electron-impact fragmentation of TiF₂ gas into the cation TiF⁺ and the atomic anion F⁻; ωB97M-V//ωB97X-D3(BJ) (remark: not checked against measurements); thermochemical threshold energy at 0 K: 9.88 eV